First-principles data

cubic perovskite BaFeO3 / DFT (r2SCAN) / crystal density: 6.55 g/cm3 / energy relative to the most stable decomposition products: 67 meV/atom / cohesive energy per atom: 5.24 eV/atom / DOS(E_F): 0.11 per eV per atom; vs experimental value: BaFeO3 (perovskite type): density 6.303 g/cm³ (X-ray cell volume)
Na2MnFeH6 (Fm-3m) / DFT-PBE / crystal density: 3.08 g/cm3 / energy relative to the most stable decomposition products: 84 meV/atom / cohesive energy per atom: 2.48 eV/atom
CrV2O5 (Cc) / DFT (r2SCAN) / crystal density: 4.83 g/cm3 / energy relative to the most stable decomposition products: 32 meV/atom / cohesive energy per atom: 5.95 eV/atom / DOS(E_F): 0.15 per eV per atom
CsH (No. 194) / r2SCAN+rVV10 / crystal density: 3.58 g/cm3 / energy relative to the most stable decomposition products: 30 meV/atom / cohesive energy per atom: 1.83 eV/atom; vs experimental value: CsH (Fm-3m): cohesive energy 82 kcal/mol; CsH (rock salt, Fm-3m): density 3.42 g/cm³ (direct determination)
Au6Cs4S5 (No. 157) / DFT-PBE / crystal density: 5.72 g/cm3 / energy relative to the most stable decomposition products: -13 meV/atom / cohesive energy per atom: 3.13 eV/atom
Cl6MoNa3 (No. 163) / DFT-PBE / crystal density: 2.41 g/cm3 / energy relative to the most stable decomposition products: 9 meV/atom / cohesive energy per atom: 3.29 eV/atom
BaFIrSn (No. 129) / DFT (r2SCAN) / crystal density: 8.41 g/cm3 / energy relative to the most stable decomposition products: 31 meV/atom / cohesive energy per atom: 5.17 eV/atom / DOS(E_F): 0.13 per eV per atom
hexagonal Na3P / DFT (r2SCAN) / crystal density: 1.80 g/cm3 / energy relative to the most stable decomposition products: -174 meV/atom / cohesive energy per atom: 2.12 eV/atom; vs experimental value: density 1.74 g/cm³ (Na3As type, 298 K)